Calculations on the reaction Ir(C2H4)2(acac)* → Ir(CH3C(O)CC(CH3)O)(C2H4)2* + H* on Ir(111) precovered with 7.4 Si per nm² (1.61 nm² cell, acac: acetylacetonate) with RPBE//rev-vdW-DF2 (remark: the clean surface's value is doubtful) yield a coverage-induced shift of the transition-state energy from its clean-surface value, both relative to the gas phase of -0.72 eV. Calculations on the reaction H2(g) + Cl* → H* + HCl(g) (exchange with a surface group; the molecule's H atom bonds to the surface group's Cl atom, and the rest of the molecule stays on the surface) at a surface Al atom on otherwise clean AlN(10-10) (a neighbouring N bears H, 1.23 nm² cell) with rev-vdW-DF2//r2SCAN+rVV10 (remark: not checked against measurements; no saddle was found) yield an activation barrier from the adsorbed state of 2.55 eV.